{"formula": "cubic YFeF₆ (110)", "sg": "Fm-3m, No. 225", "case": "8.7 Å thick film", "xc": "HISS", "ionization potential [eV]": 8.9}
{"formula": "monoclinic TlPO₃ (001)", "sg": "P2₁/c, No. 14", "case": "12.1 Å thick film", "xc": "HSE12s", "ionization potential [eV]": 7.6}